* Ti3Nb2N5 (space group R-3m, no. 166): PBE density of states within about 0.2 eV of the Fermi level 0.406 states/eV per atom